Computed values

The (110) facet of tetragonal SnSiGe2 (No. 122) (film thickness: 6.3 Å, termination: H) was studied in PBE, where its E_vac − E_VBM equals 4.73 eV.

Within HSE06@PBE, a free-standing 2D crystal of tetragonal CdTeMoO6 (No. 113) (1L nanosheet) is found to have an E_vac − E_VBM of 8.87 eV.

Within HSE06, the (10-10) facet of hexagonal Li3P (slab thickness = 10.9 Å) is found to have an E_vac − E_VBM of 4.10 eV.

Within PBE, the (010) surface of In2GaAlP4 (Cm) (4.0 Å film) is found to have an E_vac − E_VBM of 5.59 eV.

A sheet of Sn2SeS3 (P-3m1) (1 layer) was studied in vdW-DF-cx, where its E_vac − E_VBM equals 6.47 eV.

A sheet of WMoS2Se2 (Pm) (1 layer) was studied in HSE06@PBE, where its E_vac − E_VBM equals 5.62 eV.

The (11-20) surface of InGaAsSb (P3m1) (6.6 Å film) was studied in PBE, where its E_vac − E_VBM equals 4.92 eV.

Within HSE06@PBE, a free-standing 2D crystal of monoclinic GeP (No. 12) (1L nanosheet) is found to have an E_vac − E_VBM of 5.95 eV.

The (11-20) facet of trigonal BaAlSiH (No. 156) (slab thickness = 10.8 Å) was studied in PBEsol, where its E_vac − E_VBM equals 3.74 eV.

Within PBE, the (100) facet of orthorhombic Zn3O2S (No. 44) (slab thickness = 7.0 Å) is found to have an E_vac − E_VBM of 6.06 eV.

A free-standing 2D crystal of BiSb5Se9 was studied in HSE06+D3(BJ), where its E_vac − E_VBM equals 5.75 eV.

A sheet of Ga2SeS (P-3m1) (2 layers) was studied in PBE+D3(BJ), where its E_vac − E_VBM equals 5.80 eV.